First-principles data

NiF<sub>3</sub> [No. 5] by r2SCAN+U -> electron band mass 2.50 m0
Sn(IO<sub>3</sub>)<sub>4</sub> [No. 2] by r2SCAN+rVV10 -> electron band mass 0.96 m0
CsLi<sub>2</sub>(OH)<sub>3</sub> [No. 11] by DFT-r2SCAN -> electron band mass 0.52 m0
Rb2NaNp3S8 [Pc] by r2SCAN+rVV10 -> electron band mass 5.50 m0